Crystal & Symmetry & Case & Method & Mean nearest-neighbour distance [Å] & Film thickness (nucleus to nucleus) [Å] & Shortest nearest-neighbor distance [Å] \\
\hline
AlN & Fm-3m & (110) surface, 12.9 Å film & GGA-PBE & 1.987 & 11.46 & 1.940 \\